{"compound": "Zn-site-doped InGaZnO4 (R3m, Zr/(Zr + Zn) = 4 at.%, N_Zr = 4.9×10²⁰ cm⁻³)", "system": "crystal with Ga and Zn in separate layers, periodic array of neutral dopants, at the undoped r2SCAN lattice, no spin-orbit coupling", "method": "LAK on r2SCAN geometries", "remark": "not checked against measurements", "n/N_D": 2}
{"compound": "Zn-site-doped InGaZnO4 (R3m, Si/(Si + Zn) = 4 at.%, N_Si = 4.9×10²⁰ cm⁻³)", "system": "crystal with Ga and Zn in separate layers, periodic array of neutral dopants, at the undoped r2SCAN lattice, site symmetry m, no spin-orbit coupling", "method": "r²SCAN", "remark": "not checked against measurements", "n/N_D": 2}
{"compound": "AlP (F-43m) with Sn on 1.56% of the Al sites (3.8×10²⁰ cm⁻³)", "system": "periodic array of neutral dopants, at the undoped r2SCAN lattice, no spin-orbit coupling", "method": "TASK on r2SCAN geometries", "remark": "not checked against measurements", "n/N_D": 1}
{"compound": "GaAlAs2 (P-4m2) with S on 1.56% of the As sites (3.4×10²⁰ cm⁻³)", "system": "ordered alloy, periodic array of neutral dopants, at the undoped r2SCAN lattice, no spin-orbit coupling", "method": "TASK on r2SCAN geometries", "remark": "not checked against measurements", "n/N_D": 1}
{"compound": "As-site-doped AlAs (F-43m) with 3.4×10²⁰ Te atoms per cm³ (1.56% of that sublattice)", "system": "periodic array of neutral dopants, at the undoped r2SCAN lattice, no spin-orbit coupling", "method": "TASK on r2SCAN geometries", "remark": "not checked against measurements", "n/N_D": 1}
{"compound": "HfS2 (P-3m1) with Br on 5.56% of the S sites (1.7×10²¹ cm⁻³)", "system": "bulk layered crystal, periodic array of neutral dopants, at the undoped r2SCAN+rVV10 lattice, no spin-orbit coupling", "method": "r2SCAN on r2SCAN+rVV10 geometries", "remark": "not checked against measurements", "n/N_D": 1}
{"compound": "hexagonal wurtzite CdSe (P6₃mc) containing 2.4×10²⁰ In per cm³ on Cd sites, 1.39% of them", "system": "periodic array of neutral dopants, at the undoped r2SCAN+rVV10 lattice, no spin-orbit coupling", "method": "LAK on r2SCAN geometries", "remark": "not checked against measurements", "n/N_D": 1}
{"compound": "Ga-site-doped GaSb (F-43m) with 2.7×10²⁰ Sn atoms per cm³ (1.56% of that sublattice)", "system": "periodic array of neutral dopants, at the undoped r2SCAN+rVV10 lattice, no spin-orbit coupling", "method": "LAK on r2SCAN geometries", "remark": "not checked against measurements", "n/N_D": 1}
{"compound": "InGaZnO4 (R3m) with Sc on 11.1% of the Zn sites (1.4×10²¹ cm⁻³)", "system": "crystal with Ga and Zn in separate layers, periodic array of neutral dopants, at the undoped r2SCAN lattice, no spin-orbit coupling", "method": "LAK on r2SCAN geometries", "remark": "not checked against measurements", "n/N_D": 1}
{"compound": "GaSb (F-43m) with a substitutional tellurium concentration of 1.1×10²¹ cm⁻³ (6.25% of the antimony sublattice)", "system": "periodic array of neutral dopants, at the undoped r2SCAN+rVV10 lattice, no spin-orbit coupling", "method": "TASK on r2SCAN geometries", "remark": "not checked against measurements", "n/N_D": 1}